C₄H₄GaI₃N₂ in P1̄, #2 | rVV10 | energy of formation: -0.28 eV per atom
Ba2SnTe5 in Cm | PBEsol | density of states within about 0.2 eV of the Fermi level: 0.113 states/eV per atom
CaPdAlGe in R3m, #160 | AM05 | density of states within about 0.2 eV of the Fermi level: 0.519 states/eV per atom | mean Fermi velocity: 5.058 10⁵ m/s
HfTiAg in I4mm, #107 | PBEsol | density of states within about 0.2 eV of the Fermi level: 0.520 states/eV per atom | mean Fermi velocity: 3.886 10⁵ m/s | shear modulus (Hill average): 52.75 GPa | Young's modulus (Hill average): 138.7 GPa | elastic constant C11: 198.9 GPa | elastic constant C12: 66.12 GPa
C8H18N2Te4 in C2/m, +0.75% biaxial strain in the (100) plane | rVV10 (remark: doubtful: the cell isn't fully relaxed) | volume: 13.5 Å³ per atom
Sn2Zn3S3Se2 in R3m | PBEsol | density: 4.626 g/cm³ | mean distance to the nearest neighbour: 2.469 Å | lattice constant a: 3.894 Å | lattice constant c: 56.39 Å | mean distance from the Zn site to its 4 nearest neighbours: 2.390 Å
Ta₂MnPt₉ in P4/mmm, #123 | PBEsol | transverse speed of sound in a polycrystal: 2.454 km/s | elastic Debye temperature: 329.7 K
wolframite-type manganese molybdate in P2/c, #13 | r2SCAN | largest spin moment on one atom: 4.391 μB